formula & space group & system & functional & remark & result \\
\hline
Ta5Nb3 & Im-3m & - & DFT-LDA & - & calculated electronic band gap 0.00 eV \\
In$_4$AgPt$_2$ & R-3m, rhombohedral & in the unit cell of Ni$_2$AgIn$_4$ & r²SCAN & - & elastic constant C$_{33}$ 232.4 GPa; elastic constant C$_{44}$ 46.78 GPa; Poisson's ratio ν$_H$ in the Hill approximation 0.441 \\
CoMg$_2$Li$_9$O$_3$ & P-3m1, trigonal & - & vdW-DF-cx & - & electronic density of states near the Fermi level (within about 0.4 eV) 0.520 states/eV per atom; near-E$_F$ spin polarization -52.64 %; highest spin moment of any atom 1.502 μ_B \\
Mg$_3$Pb$_3$S$_2$Se$_4$ & P-3m1, trigonal & - & DFT-LDA & - & electron band mass 0.38 m_e \\
NiK$_4$O$_4$ & C2/m, monoclinic & in the unit cell of Rb$_4$NiO$_4$ & r²SCAN & - & mean distance to the closest neighbouring atom 2.221 Å; average first-shell bond length around the K site 2.810 Å \\
GaSF & P3m1, trigonal & - & HSE06+D3 & - & calculated minimum direct energy gap 4.581 eV; hole conductivity effective mass (directional harmonic mean) 0.546 m_e \\
BaNaOH & P4/nmm, tetragonal & - & DSH & - & calculated minimum direct energy gap 4.236 eV \\
PbSn$_3$Te$_4$ & Pm-3m, cubic & - & SCAN & doubtful: it includes the strain energy of another functional's geometry & E$_f$ -0.26 eV/atom \\
In$_3$Co & P4$_2$/mnm, tetragonal & -1.6% isotropic strain within the (100) plane & DFT-LDA & - & electronic density of states near the Fermi level (within about 0.4 eV) 0.451 states/eV per atom \\
MgZn3S2Se2 & Pmm2 & on the lattice of CdZn3S2Se2 & GGA-PBEsol & - & calculated minimum direct energy gap 1.644 eV \\
InB$_3$N$_2$P$_2$ & Pm, monoclinic & - & GGA-PBEsol & - & average first-shell bond length around the In site 2.181 Å \\
InSnS3 & C2/m & on the lattice of InGeS3 & r2SCAN+D3(BJ) & - & electron band mass 0.29 m_e \\
W$_2$S$_2$SeTe & - & 2D slab & WC+SOC & doubtful & CBM depth below vacuum 4.16 eV \\
Tl$_2$GeClBr$_5$ & I4mm, tetragonal & - & CAM-B3LYP & - & calculated electronic band gap 4.68 eV \\
SnTi$_3$ & Pm-3m, cubic & -1.6% isotropic strain within the (001) plane & GGA-PBEsol & - & mean magnitude of the group velocity on the Fermi surface 1.923 10⁵ m/s; elastic strain energy 1.931 meV/atom; mean in-plane normal stress in the tension-positive convention -0.992 GPa \\
MgCoRuZr & F-43m, cubic & - & HSE & - & calculated electronic band gap 0.00 eV \\
Pt$_5$W & Amm2, orthorhombic & - & r²SCAN & - & electronic density of states near the Fermi level (within about 0.2 eV) 0.866 states/eV per atom \\
LaHg$_2$NaP$_2$ & P-3m1, trigonal & - & r2SCAN+D3(BJ) & - & electronic density of states near the Fermi level (within about 0.2 eV) 0.289 states/eV per atom \\
SnGa$_2$La$_5$ & I4/mcm, tetragonal & - & SCAN+rVV10 & - & electronic density of states near the Fermi level (within about 0.4 eV) 1.017 states/eV per atom \\
W3As4 & I4/mmm & on the lattice of W3Si4 & HSE & - & calculated electronic band gap 0.00 eV \\
UCoGa5 & P4/mmm & +0.5% biaxial strain in the (001) plane & WC & - & electronic density of states near the Fermi level (within about 0.2 eV) 0.648 states/eV per atom \\
Sc6Ru3Ir2 & Immm & - & SevenNet-l3i5 (machine-learned potential) & - & K$_0$ 120 GPa \\
Ni$_8$Co$_3$ & C2/m, monoclinic & - & SOGGA & - & electronic density of states near the Fermi level (within about 0.4 eV) 1.276 states/eV per atom; near-E$_F$ spin polarization -68.63 %; highest spin moment of any atom 1.709 μ_B \\
Al$_3$GaPSb$_3$ & R3m, rhombohedral & - & r²SCAN & - & length of lattice vector a 4.253 Å; c 41.67 Å; theoretical density 4.174 g/cm³; mean distance to the closest neighbouring atom 2.555 Å \\